tetragonal spinel LiZnNbO4 (space group P4322), (100) surface | r²SCAN | surface energy 0.79 J/m²
monoclinic Co1 La16 O16 S8 Se3 (space group Cm, monoclinic), (100) face | r²SCAN | surface energy 0.61 J/m²
monoclinic O6 Si2 Zr1 (space group C2/c, monoclinic), point defect Nᵢ | r²SCAN, against HSE06's band edges | defect's donor level, below the conduction-band bottom 4.51 eV | defect's acceptor level, above the valence-band top 3.20 eV | defect's deepest level, from the nearer band edge 3.20 eV
CaCO3 (space group P-1), (11-1) surface | r²SCAN | surface energy 0.53 J/m² [measured: CaCO3 (R-3c): surface energy 0.23 J/m² (single crystal, 298 K)]
InSb2Te4 (space group R-3m), compare: mixture | RPBE | volume in RPBE 39.86 Å³ per atom | formation energy in RPBE -0.154 eV per atom
Rb2Pb2O3 (space group I213) | r²SCAN | shear modulus 12 GPa | Young's modulus 32 GPa
tetragonal La4 Pt4 Sr1 (space group I4/m, tetragonal) | r²SCAN | elongation of the equilibrium shape 1.04 | flatness of the equilibrium shape 1 | share of the equilibrium shape on its main form of face 29 % | mean surface energy of the equilibrium shape 0.697 J/m² | formation energy of a 5 nm particle -0.922 eV per atom | sphericity of the equilibrium shape 0.89
Y10Sn3Te3 (space group P-62m) | r²SCAN | net magnetic moment 0.19 μB per atom
monoclinic Cr1 Ni7 O48 Ta16 (space group C2/m, monoclinic) | r²SCAN+U (remark: the magnetic order is undecided) | largest atomic moment 2.95 μB | magnetisation 0.03 T | lead of parallel spins over the best other order -11 meV per magnetic atom
rhombohedral In1 Sb3 Se6 (space group R3m, rhombohedral) | HSE06+D3 | net magnetic moment 0.00 μB per atom
Co8Al (space group I4/mmm) | r²SCAN | shear modulus 92 GPa | Young's modulus 239 GPa
orthorhombic Ba2 O7 Ta2 (space group Cmcm, orthorhombic) | r²SCAN | depth of the self-trapped hole's level 2.65 eV | hole self-trapping energy 0.929 eV